Computed values

aluminum thiophosphate (AlPS4) (P-42c) | r²SCAN | refractive indices for light polarised (across c) 2.047 | refractive indices for light polarised (along c) 2.008